According to HSE06 + spin-orbit coupling, the interface of InGaP (75% In) with CdMgSe (6.25% Cd) on a (110) GaAs$_{0.625}$Sb$_{0.375}$ substrate has a hole barrier from the first layer into the second of 1.261 eV, a calculated first layer's gap of 1.439 eV and a calculated second layer's gap of 3.325 eV.
According to a dielectric-dependent hybrid + spin-orbit coupling, the interface of β-(Al$_{0.625}$Ga$_{0.375}$)$_2$O$_3$ with β-Al$_{1.5}$In$_{0.25}$Ga$_{0.25}$O$_3$ on a ($\bar{2}$01) β-Al$_{1.5}$Ga$_{0.5}$O$_3$ substrate (remark: this method failed a lab check: barrier for holes) has a hole barrier from the first layer into the second of -0.221 eV.
At the a dielectric-dependent hybrid + spin-orbit coupling level, KNbO3/K0.5Ag0.5NbO3 on SrTiO3(001) shows a hole barrier from the first layer into the second of -0.515 eV, a calculated first layer's gap of 2.983 eV and a calculated second layer's gap of 2.588 eV.
According to a dielectric-dependent hybrid + spin-orbit coupling, Ba0.5Sr0.5Hf0.25Ti0.75O3/KNbO3 on SrTiO3(001) has a hole barrier from the first layer into the second of 0.123 eV, a calculated first layer's gap of 3.629 eV and a calculated second layer's gap of 2.983 eV.
According to a dielectric-dependent hybrid + spin-orbit coupling, the interface of BaSnO$_3$ with SrZr$_{0.5}$Ge$_{0.5}$O$_3$ on a (001) Ca$_{0.5}$Pb$_{0.5}$Hf$_{0.25}$Sn$_{0.75}$O$_3$ substrate has a hole barrier from the first layer into the second of -0.379 eV, a calculated first layer's gap of 3.614 eV and a calculated second layer's gap of 6.478 eV.
At the a dielectric-dependent hybrid + spin-orbit coupling level, the interface of KNbO$_3$ with CaHf$_{0.25}$Ti$_{0.75}$O$_3$ on a (001) SrTiO$_3$ substrate shows a hole barrier from the first layer into the second of 0.016 eV, a calculated first layer's gap of 2.983 eV and a calculated second layer's gap of 4.043 eV.
According to a dielectric-dependent hybrid + spin-orbit coupling, the interface of β-Al$_{0.75}$In$_{0.25}$GaO$_3$ with β-(In$_{0.125}$Ga$_{0.875}$)$_2$O$_3$ on a ($\bar{2}$01) β-Ga$_2$O$_3$ substrate (remark: this method failed a lab check: barrier for holes) has a hole barrier from the first layer into the second of -0.096 eV.
According to HSE06 + spin-orbit coupling, In0.3125Al0.1875Ga0.5P/Ge on Ge(110) has a hole barrier from the first layer into the second of -1.122 eV, a calculated first layer's gap of 2.205 eV and a calculated second layer's gap of 0.716 eV.
According to HSE06 + spin-orbit coupling, the interface of MgSTe (50% Te) with InAsSb (6.25% Sb) on a (110) MgS$_{0.5}$Te$_{0.5}$ substrate has a hole barrier from the first layer into the second of -1.131 eV, a calculated first layer's gap of 2.857 eV and a calculated second layer's gap of 0.225 eV.
At the a dielectric-dependent hybrid + spin-orbit coupling level, the interface of β-(Al$_{0.25}$Ga$_{0.75}$)$_2$O$_3$ with β-(Al$_{0.375}$Ga$_{0.625}$)$_2$O$_3$ on a (010) β-Ga$_2$O$_3$ substrate (remark: this method failed a lab check: barrier for holes) shows a hole barrier from the first layer into the second of 0.062 eV.
At the HSE06 + spin-orbit coupling level, InAs/In0.3125Ga0.6875As0.3125Sb0.6875 on InAs(001) shows a hole barrier from the first layer into the second of -0.484 eV and a calculated first layer's gap of 0.300 eV.
According to HSE06 + spin-orbit coupling, the interface of InAlP (68.75% In) with ZnSSe (87.5% Se) on a (110) GaAs substrate has a hole barrier from the first layer into the second of 0.479 eV, a calculated first layer's gap of 2.006 eV and a calculated second layer's gap of 2.336 eV.
At the a dielectric-dependent hybrid + spin-orbit coupling level, the interface of AgSbO$_3$ with SrZr$_{0.5}$Ge$_{0.5}$O$_3$ on a (001) SrTiO$_3$ substrate shows a hole barrier from the first layer into the second of 1.080 eV, a calculated first layer's gap of 0.999 eV and a calculated second layer's gap of 6.753 eV.
According to a dielectric-dependent hybrid + spin-orbit coupling, SrHfO3/BiInO3 on BiInO3(001) has a hole barrier from the first layer into the second of -1.126 eV, a calculated first layer's gap of 6.436 eV and a calculated second layer's gap of 3.432 eV.
According to HSE06 + spin-orbit coupling, the interface of GeSn (9.375% Sn) with MgS on a (110) GaAs substrate has a hole barrier from the first layer into the second of 3.511 eV, a calculated first layer's gap of 0.366 eV and a calculated second layer's gap of 4.532 eV.
According to a dielectric-dependent hybrid + spin-orbit coupling, β-Al1.25Ga0.75O3/β-AlIn0.25Ga0.75O3 on β-Ga2O3(010) (remark: this method failed a lab check: barrier for holes) has a hole barrier from the first layer into the second of 0.021 eV.